Simulation summary

At the HSE06@PBE level, N2 O1 Si2 (Cmc2_1, orthorhombic) shows a theoretical electronic band gap of 6.50 eV.
According to GLLB-SC, a 2D form of Ga4 S2 Se1 Te1 has a theoretical electronic band gap of 2.45 eV.
At the PBEsol level, wurtzite ZnO (-1.5% biaxial strain parallel to (0001)) shows a theoretical electronic band gap of 0.70 eV. Experiment gives unstrained ZnO (hexagonal, P63mc) a band gap of 3.3 eV.
According to LDA, Al2 As6 Ga3 In1 (C2, monoclinic) (applied [001]–[010] shear of +1.8%) has a theoretical electronic band gap of 0.26 eV.